TaPt2 intermetallic [Immm, #71]; PET-OMat-S (machine-learned potential); shear modulus (Hill average): 108.0 GPa; Young's modulus (Hill average): 282.8 GPa; Poisson's ratio (Hill average): 0.309; longitudinal speed of sound in a polycrystal: 4.455 km/s; transverse speed of sound in a polycrystal: 2.344 km/s; elastic Debye temperature: 309.2 K